Task: estimate the r2SCAN+D3(BJ)-ATM result for Rb2SnAs2 (Ibam).
Answer: calculated largest spacing between adjacent energy levels near the Fermi level 1.175 eV and calculated energy separation between the highest filled and lowest empty states 1.175 eV

Q: What does DFT-PBEsol give for In$_3$Ga$_2$As$_2$Sb$_3$ (I$\bar{4}$m2)?
A: The VRH shear modulus G is 24.53 GPa, the E$_{Hill}$ is 63.32 GPa, the C11 is 85.11 GPa, the C12 is 27.10 GPa, the C13 is 38.96 GPa and the C33 is 72.95 GPa.

Q: What does DFT-r2SCAN give for ordered Hf$_{0.5}$Ti$_{0.5}$C (R3m)?
A: The formation energy per atom is -1.05 eV/atom.

Q: What does DFT-PBEsol give for the (10-10) surface of MgPdGa (P-62m) (14.9 Å film)?
A: The density of states within about 0.2 eV of the Fermi energy is 0.363 states/eV per atom.

Task: estimate the DFT-PBEsol result for Cs$_4$ZnAs$_2$ (R$\bar{3}$m).
Answer: electron effective mass 0.27 mₑ

Task: estimate the rMS-RPBEl result for the (11-20) surface of CsCeS2 (R-3m) (4.2 Å film).
Answer: calculated VBM–CBM gap 0.46 eV

Q: What does DFT-HSE06 give for a (110) film of Rh5Ni (about 8 Å thick ({100} on the underlying cubic axes))?
A: The calculated VBM–CBM gap is 0.00 eV.

Task: estimate the DFT-r2SCAN result for Co4SiGe (Pmn21).
Answer: density of states within about 0.4 eV of the Fermi energy 0.711 states/eV per atom, spin polarization P close to the Fermi level -39.16 % and maximum local spin moment 1.154 μB

Q: What does BEEF-vdW give for substitutional bismuth on the titanium site (BiTi) in anatase TiO$_2$ (sublattice concentration 1/10)?
A: The energy of substitution is 7.39 eV.

Q: What does PET-OMAD-S (machine-learned potential) give for the (0001) surface of Pt3In (P63/mmc) (4.6 Å film)?
A: The γ$_{surf}$ is 1.30 J m⁻².

Task: estimate the r2SCAN+D3(BJ)-ATM result for substitutional hydrogen on the oxygen site (HO) (3-fold site) in Ba$_3$WO$_6$ (C2/m) (sublattice concentration 1/24) (remark: doubtful: it includes the strain energy of another functional's geometry).
Answer: energy of substitution 4.78 eV

Task: estimate the r2SCAN+rVV10 result for the (010) surface of Pb4SnSe2Te3 (Imm2) (12.6 Å film).
Answer: ionization potential 4.53 eV

Q: What does optB88-vdW give for a film with its surfaces parallel to the (10$\bar{1}$0) planes of Sc$_3$RhNi$_2$Sn$_3$ (thickness ≈ 13 Å, indices referred to the ordered cell)?
A: The work function φ is 4.02 eV.

Task: estimate the DFT (LDA) result for the (110) surface of Ir4CoAl5 (P4/mmm) (8.4 Å film) (remark: doubtful: it includes the strain energy of another functional's geometry).
Answer: γ$_{surf}$ 2.56 J m⁻²

Task: estimate the DFT (LDA) result for 1T-TiSSe.
Answer: Fermi-surface average of v$_F$ 3.262 10⁵ m/s

Q: What does DFT-r2SCAN give for the (010) surface plane of Ag$_2$GeTe$_3$ (Cc) (film 6.7 angstroms in thickness)?
A: The CBM depth below vacuum is 4.95 eV.

Q: What does SevenNet-0 (machine-learned potential) give for SrCaAl$_2$O$_5$ (Cm) (remark: doubtful: the cell and its end members may not have kept one structure)?
A: The alloy formation enthalpy from the Ima2 parent compounds Ca$_2$Al$_2$O$_5$ and Sr$_2$Al$_2$O$_5$ is 12.46 meV per atom.

Task: estimate the PBEsol+DMFT result for Y$_6$NiSb$_2$ (P$\bar{6}$2m).
Answer: maximum dynamically screened moment of a d shell in the paramagnetic state 0.056 μB and largest equal-time local magnetic moment of any d shell 1.040 μB

Q: What does DFT-PBEsol give for the (100) surface plane of Sc$_2$PdSi$_2$ (P4/mbm) (film 9.5 angstroms in thickness)?
A: The γ$_{surf}$ is 1.81 J m⁻².

Task: estimate the r2SCAN+D3(BJ) result for the (10$\bar{1}$0) surface plane of Nb$_2$Cu$_3$Al (P6$_3$/mmc) (film 12.8 angstroms in thickness).
Answer: density of states within about 0.2 eV of the Fermi energy 0.741 states/eV per atom and maximum local spin moment 0.508 μB

Task: estimate the WC result for the (110) surface of TiNb2Sn (F-43m) (9.3 Å film).
Answer: work function φ 4.05 eV

Task: estimate the r2SCAN+SOC result for the (010) surface plane of Ta$_3$W$_2$Mo (Cmmm) (film 6.8 angstroms in thickness).
Answer: γ$_{surf}$ 3.09 J m⁻²

Task: estimate the DFT-HSE06 result for a neutral Ga vacancy (site 6 of 7) in Ga7P3As3Sb (Cm) (42-atom cell).
Answer: calculated energy separation between the highest filled and lowest empty states 0.000 eV

Q: What does MS1 give for Bi substituting for As (site 1 of 2) in MgHfAs2 (R3m) (1 in 32)?
A: The density of states within about 0.4 eV of the Fermi energy is 0.236 states/eV per atom.

Q: What does mTASK give for substitutional rhenium on the germanium site (ReGe) in ZrGeO$_4$ (I4$_1$/a) (sublattice concentration 1/8)?
A: The net μ$_{spin}$ per cell is 0.997 μB and the maximum local spin moment is 0.864 μB.

Q: What does optPBE-vdW give for Sc3NiAu2 (P4/mmm)?
A: The density of states within about 0.4 eV of the Fermi energy is 0.837 states/eV per atom.

Q: What does HSE12 give for the (010) surface plane of ScZrGa$_4$ (Imm2) (film 9.8 angstroms in thickness) (remark: doubtful: it includes the strain energy of another functional's geometry)?
A: The γ$_{surf}$ is 1.67 J m⁻².

Task: estimate the DFT-PBEsol result for Al$_2$TeSe$_4$ (I4/m).
Answer: static relative permittivity 16.9

Q: What does DFT-r2SCAN give for a neutral Se vacancy (next to 3 In and 1 Mg) in MgIn5Se8 (I-4m2) (28-atom cell)?
A: The density of states within about 0.4 eV of the Fermi energy is 0.194 states/eV per atom.

Task: estimate the DFT-PBEsol result for Sr$_6$AlGaO$_2$ (Fm$\bar{3}$m) (remark: doubtful: the cell and its end members may not have kept one structure).
Answer: alloy formation enthalpy from the Pm$\bar{3}$m parent compounds Sr$_3$GaO and Sr$_3$AlO 0.502 meV per atom

Task: estimate the DFT-PBEsol result for Pt$_3$NiAl$_5$ (P3m1) (remark: without LO-TO splitting).
Answer: highest phonon wavenumber at q = 0 (without LO–TO splitting) 310 cm⁻¹

Q: What does r2SCAN+rVV10 give for Sn$_2$InSbSe$_5$ (Cmc2$_1$)?
A: The VRH shear modulus G is 13.92 GPa, the E$_{Hill}$ is 35.87 GPa and the ν$_H$ is 0.289.